F-doped Σ11 (113)[1-10] symmetric tilt grain boundary in fcc Ir, solute concentration at the boundary of 1 atom/0.86 nm² by r2SCAN meta-GGA (remark: not checked against measurements) -> surface segregation energy from a substitutional site in bulk Ir, solute left at its as-cleaved site (negative if bound) -4.27 eV